First-principles data

Formula; Space group; Case; Functional; Mean transverse strain [%]
SrTiO3; P63/mmc; +1% uniaxial strain along [1-100]; r2SCAN; -0.312
Bi5Sb3; R3m; +0.8% uniaxial strain along [11-20]; r2SCAN; -0.315